Computed values

Crystal  Space group  Case  Functional  Result
In$_2$Al$_2$PNSb$_2$  Pmm2  1/1 SL  PET-OMat-S (machine-learned potential)  K$_0$ 60 GPa
HgInGaS$_4$  P2  2/2 SL  PBEsol  directional harmonic mean hole mass ⟨1/m$_h$*⟩⁻¹ 0.365 m_0
RhPt$_2$AlGa  Cmmm  2/2 SL  r2SCAN  formation energy -0.78 eV/atom
Zr8Co2IrPt  P422  1 + 1 superlattice  PET-OMat-S (machine-learned potential)  formation energy -0.50 eV/atom
Ba2CaMgPb2  P21/c  2 + 2 superlattice  PBEsol  formation energy -0.57 eV/atom
MgIr$_2$CoC  P4/mmm  -  HSE06  DOS near E$_F$ (about ±0.4 eV) 0.225 states/eV per atom; spin polarization ratio near the Fermi energy -44.27 %
Ag$_2$Ga  Cmcm  -  r2SCAN  DOS near E$_F$ (about ±0.4 eV) 0.269 states/eV per atom
Sr$_2$Pt$_4$SnGeSi$_2$  P2$_1$/m  2/2 SL  PET-MAD-S 1.6 (machine-learned potential)  formation energy -0.92 eV/atom
SrAsH  R3m  -  r2SCAN  K$_0$ 37 GPa
Mo$_4$Co$_2$CuNi  Pmm2  2/2 SL  r2SCAN  volumetric mass density 10.04 g/cm^3; avg. NN distance r$_{NN}$ 2.584 Å; cell parameter a 2.621 Å; lattice constant b 4.253 Å; lattice constant c 18.52 Å; average distance between Ni and its 12 nearest neighbours 2.616 Å
Ti4MnCr  Cmme  2 + 2 superlattice  r2SCAN  magnetization M 0.33 Bohr magnetons per atom
Sc$_2$Ru$_3$Co  R$\bar{3}$m  -  LDA (VWN)  DOS near E$_F$ (about ±0.4 eV) 1.127 states/eV per atom; spin polarization ratio near the Fermi energy -12.31 %; maximum local spin moment 0.523 μ_B